Simulation summary

According to r2SCAN+rVV10, Mo<sub>2</sub>K<sub>2</sub>O<sub>7</sub> (space group P2<sub>1</sub>/c) has a density ρ of 4.05 g/cm3, an energy relative to the most stable decomposition products of 10 meV per atom and a cohesive energy (E<sub>coh</sub>) of 5.34 eV per atom.
At the r2SCAN+rVV10 level, TaWO<sub>7</sub>Cl (space group P-1) shows a density ρ of 6.05 g/cm3, an energy relative to the most stable decomposition products of 115 meV per atom and a cohesive energy (E<sub>coh</sub>) of 5.74 eV per atom.